DFT results

| formula | space group | theory | remark | heat of formation [eV/atom] |
|---|---|---|---|---|
| CoNbRuSi2 | I-4m2 | DFT (LDA) | doubtful: it includes the strain energy of another functional's geometry | -0.51 |
| In2LiNaTe4 | I-4 | DFT (LDA) | - | -0.54 |